{"formula": "hexagonal close-packed rhenium", "xc": "anisotropic Eliashberg theory in r2SCAN", "superconducting transition temperature from anisotropic Eliashberg theory with the r2SCAN functional [K]": 6.9, "expt.": "superconducting temperature = 1.7 K (bulk)"}
{"formula": "ScZr₂N₃", "sg": "P-3m1, trigonal", "xc": "anisotropic Eliashberg theory in r2SCAN", "superconducting transition temperature from anisotropic Eliashberg theory with the r2SCAN functional [K]": 8.8}
{"formula": "PrPd₄Te₂", "sg": "P4₂/mnm, tetragonal", "xc": "anisotropic Eliashberg theory in r2SCAN", "superconducting transition temperature from anisotropic Eliashberg theory with the r2SCAN functional [K]": 1.4}
{"formula": "C14 Laves phase TmRe₂", "xc": "anisotropic Eliashberg theory in r2SCAN", "superconducting transition temperature from anisotropic Eliashberg theory with the r2SCAN functional [K]": 3.9}
{"formula": "Ac₃Os", "sg": "C2/m, monoclinic", "xc": "anisotropic Eliashberg theory in r2SCAN", "superconducting transition temperature from anisotropic Eliashberg theory with the r2SCAN functional [K]": 0.6}
{"formula": "TiPt₆Sn", "sg": "Fm-3m, cubic", "xc": "anisotropic Eliashberg theory in r2SCAN", "superconducting transition temperature from anisotropic Eliashberg theory with the r2SCAN functional [K]": 0.0}
{"formula": "La₂SnSe", "sg": "P4/mmm, tetragonal", "xc": "anisotropic Eliashberg theory in r2SCAN", "superconducting transition temperature from anisotropic Eliashberg theory with the r2SCAN functional [K]": 0.0}
{"formula": "MoRe", "sg": "P4₂/mmc, tetragonal", "xc": "anisotropic Eliashberg theory in r2SCAN", "superconducting transition temperature from anisotropic Eliashberg theory with the r2SCAN functional [K]": 17.2, "expt.": "MoRe (phase not stated): superconducting temperature = 7.8 K"}
{"formula": "Sc5TiN6", "sg": "C2/m", "xc": "anisotropic Eliashberg theory in r2SCAN", "superconducting transition temperature from anisotropic Eliashberg theory with the r2SCAN functional [K]": 0.0}
{"formula": "Nb2CuZn5", "sg": "P4/mmm", "xc": "anisotropic Eliashberg theory in r2SCAN", "superconducting transition temperature from anisotropic Eliashberg theory with the r2SCAN functional [K]": 0.1}
{"formula": "ZrMoGe4", "sg": "P4/mmm", "xc": "anisotropic Eliashberg theory in r2SCAN", "superconducting transition temperature from anisotropic Eliashberg theory with the r2SCAN functional [K]": 2.9}
{"formula": "SiB₄As₃", "sg": "P-43m, cubic", "xc": "anisotropic Eliashberg theory in r2SCAN", "superconducting transition temperature from anisotropic Eliashberg theory with the r2SCAN functional [K]": 1.0}